Computed values

1. amorphous SiO₂ surface with 4.1 OH groups per nm², band of the C-C stretch of CH bonded to two C and Hf (the lower in wavenumber of 2 such; one mode per cell) at the reacting site after the step O-H* + O-Hf(C5H5)(NMe2)2* → (O)2Hf(C5H5)(NMe2)* + HNMe2 (earlier: HfCp(NMe2)3 binds at O-H and loses NMe2 as HNMe2), 1.5 nm² cell: r²SCAN+rVV10 (remark: one small patch, and a learned potential made the glass; the product may have lower forms) average length of the stretching bonds 1.416 Å, Cartesian interatomic force constant along the bond 28.9 eV/Å²
2. single Ni adatom on a freestanding 1T-SnSe₂ monolayer: r²SCAN+rVV10 (remark: the adatom has sunk in, nearly as a split interstitial; such values missed their lab check) (1+/0) CTL above the VBM 0.43 eV, donor ionization energy (1+/0) 0.67 eV, defect level ε(+1/0) with respect to the vacuum level -5.90 eV